DFT results

Formula; Space group; Case; Functional; Calculated band gap [eV]; experiment
IrPtSi2Y (100) surface; #129; 8.2 Å film; HSE06; 0.00; -
SeTeTlY; #187; -; WC; 0.88; -
AsSTh; #129; -; TM; 0.00; -
CaF2 (311) surface; #225; 9.8 Å film; HSEsol; 7.81; bulk CaF2 (Fm-3m): band gap 11.8 eV (indirect)
Ag7Cu2 (100) surface; #2; 9.6 Å film; HSE06; 0.00; -
BaSrMgPd; R3m; (11-20) surface, 6.9 Å film; r2SCAN+SOC; 0.00; -
CdI2; #166; two-dimensional crystal, 3 layers; HISS; 3.72; bulk CdI2 (phase not stated): band gap 3.48 eV
N2NbOY; #26; -; HSE12+SOC; 3.65; -
NiGaSnSiO6; R3; -; r2SCAN+rVV10; 0.00; -
NbV2Cr; C2/m; -; HSE06; 0.00; -
CaLa2Pd; -; thin (100)-oriented layer, about 11 Å thick (on the ordered crystal's own axes), with Sr for the outermost Ca; HSE06; 0.00; -
Rh2O3(II)-type In2O3 (010) surface; -; 8.3 Å film; HSE06@PBE; 1.65; bulk In2O3 (cubic, Ia-3): band gap 2.8 eV (direct)
SeZn (001) surface; #136; 12.0 Å film; HSE06; 2.92; bulk SeZn (phase not stated): band gap 2.8 eV (77 K)
Ba3O6Ti2 (101) surface; #139; 11.7 Å film; HSE06; 0.00; -
CrMo2W; #123; -; r2SCAN; 0.00; -
CoGeSi; #129; -; r2SCAN; 0.00; -
ClI4Rb5; #71; -; HSE06; 4.82; -
HfNbZr3; #2; -; r2SCAN+SOC; 0.00; -
CGeV2 MAX phase (11-20) surface; -; 4.5 Å film; r2SCAN; 0.00; bulk CGeV2 (MAX phase, P63/mmc): band gap 0 eV (a metal, no gap)
CHf2N4 (11-20) surface; #164; 5.3 Å film; HSE06; 2.54; -
HfNb2Sb (001) surface; #63; 3.6 Å film; r2SCAN; 0.00; -
Hg2MgSTe3Zn; #38; -; PBEsol; 0.00; -
AuCuPd2Sn4; -; thin (10-10)-oriented layer, about 11 Å thick, with In for the outermost Sn; HISS+SOC; 0.00; -
NiPdZn10; #44; -; HSE06; 0.00; -
Cd2S3SeZn2 (11-20) surface; #160; 6.0 Å film; LDA; 2.00; -
Mg2PdY (001) surface; #63; 16.5 Å film; PBEsol; 0.00; -
Ag3Al7; C2/m; -; HSEsol; 0.00; -
IrSnY (001) surface; #62; 4.0 Å film; HSE12s; 0.00; -
Ba2CuNi (11-20) surface; #160; 4.3 Å film; HSE06; 0.00; -
PS4Sc5 (010) surface; #71; 10.3 Å film; HISS; 0.00; -
Al4Ni5Zr; #123; -; r2SCAN; 0.00; -
B2Fe2Gd (100) surface; #139; 5.4 Å film; HSE06; 0.00; -